First-principles data

## FeSbO4 (P21/c)
r2SCAN+U results
bulk modulus: 202 GPa

## Sc2MoMn6 (No. 141)
DFT (r2SCAN) results
bulk modulus: 72 GPa

## Al2O3 (No. 166)
DFT (r2SCAN) results
bulk modulus: 87 GPa
lab value: Al2O3 (phase not stated): bulk modulus = 257 GPa (ceramic, high purity)

## Mn4PdPt3 (I4/mmm)
DFT (r2SCAN) results
bulk modulus: 173 GPa

## CaTiSi2Se6 (No. 146)
DFT (r2SCAN) results
bulk modulus: 23 GPa

## ordered CaTe0.25Se0.75 (No. 166)
r2SCAN+rVV10 results
bulk modulus: 50 GPa

## MnCoAl2 (No. 123)
DFT (r2SCAN) results
bulk modulus: 118 GPa

## Co4Ni8Zn3Ga (Pm-3m)
DFT (r2SCAN) results
bulk modulus: 188 GPa

## Ca3FeO4 (No. 47)
DFT (r2SCAN) results
bulk modulus: 118 GPa

## Li2NiO2 (No. 36)
r2SCAN+U results
bulk modulus: 108 GPa

## BaCdPF (No. 166)
DFT (r2SCAN) results
bulk modulus: 58 GPa

## Mo3Os2SiC (No. 227)
DFT (PBEsol) results
bulk modulus: 330 GPa